- KVOBr3Cl in P1, +1.5% biaxial strain in the (001) plane, other dimensions held: LDA calculated minimum direct band gap 0.743 eV
- fluorite calcium difluoride: TPSSh calculated band gap 8.89 eV [measured: band gap 12.0 eV (fluorite)]
- MnRh2 in C2/m: BLYP (remark: not the ground state) DOS near E_F (about ±0.2 eV) 1.332 states/eV per atom, DOS spin polarization near E_F 40.27 %, maximum local spin moment 3.092 Bohr magnetons
- B4P2AsSb in R3m, at 3 GPa: PBEsol lattice parameter a 3.349 Å, length of lattice vector c 32.93 Å, ρ 4.703 g/cm3, mean distance to the closest neighbouring atom 1.996 Å, shortest Sb nearest-neighbour distance 2.132 Å, maximum first-shell Sb–neighbour separation r_max 2.245 Å